Simulation summary

At the vdW-DF3-opt2 level, the La₂Sc₂BiSb (100) surface (space group I4mm) (4.5 Å film) shows a workfunction of 3.34 eV.
According to HSE06, the Co₂AgCu (100) surface (space group I4/mmm) (5.3 Å film) (remark: doubtful) has a workfunction of 4.10 eV.